DFT results

monoclinic ZrO2 (P21/c) alloyed with Al and W at 6.25% and 3.12% of the metal sites, respectively, fully relaxed, single Zr29Al2WO64 SQS by DFT (PBEsol) (remark: not checked against measurements) → pseudocubic lattice parameter, shortest axis 5.103 Å, b_pc (a_pc ≤ b_pc ≤ c_pc) 5.158 Å, largest of the three pseudocubic cell lengths 5.305 Å